formula & space group & functional & result \\
\hline
GdTaSi & P4/nmm & r²SCAN & Gd-site V_zz -8.04 ×10²¹ V/m²; electric field gradient asymmetry η at the gadolinium nucleus 0.00; Gd quadrupolar coupling constant C_Q (absolute value) 247 MHz; highest zero-field quadrupole resonance frequency of the Gd nuclei 124 MHz; Ta-site V_zz 3.37 ×10²¹ V/m²; electric field gradient asymmetry η at the tantalum nucleus 0.00 \\
NaO13Ti8 & P1 & r²SCAN+U & Na-site V_zz -0.90 ×10²¹ V/m²; electric field gradient asymmetry η at the sodium nucleus 0.48; Na quadrupolar coupling constant C_Q (absolute value) 2.26 MHz; highest zero-field quadrupole resonance frequency of the Na nuclei 1.18 MHz \\